amine-functionalized monoclinic HfO$_2$(001) bearing 3.8 bridging NH$_2$ and 3.8 bridging OH groups per square nanometer, inhibitor layer of aniline (bound by aniline + NH2* → C6H6N* + NH3), A = 1.06 nm², θ = 0.9 molecules nm⁻² by r2SCAN+rVV10 (remark: the slab has a lower form) → mean interatomic distance of the N-Hf bonds to the surface 2.28 Å, average total Bader charge of the largest chemisorbed fragment of a molecule -0.64 e, Δμ$_z$ of the cell relative to the uninhibited surface, with z along the outward normal and positive meaning positive end outward -0.25 e Å